Compound  Symmetry  System  Method  Remark  Result
Ga3NSb2  No. 119  -  HSE  without LO-TO splitting  maximum zone-center phonon frequency (no LO-TO splitting) 382 1/cm
Li2Ga2SeTe3  No. 5  -  GGA-PBEsol  -  harmonic average of the effective mass of holes over crystal directions 0.341 m₀; G_Hill 13.75 GPa; Young's modulus (Voigt–Reuss–Hill average) 36.00 GPa; VRH Poisson's ratio 0.309; isotropic aggregate VP 3.280 km/s
RbBaCO3F  No. 187  -  SevenNet-0+D3(BJ) (machine-learned potential)  -  atomic volume 19 Å³/atom
GeSi6C7  No. 160  fixed SnSi6C7 cell  HISS+SOC  -  calculated direct band gap 4.661 eV